{"compound": "tetragonal Ag1 Cu1 Mg1 S4 Ti1", "space_group": "#82", "method": "r2SCAN meta-GGA", "bulk modulus B [GPa]": 69}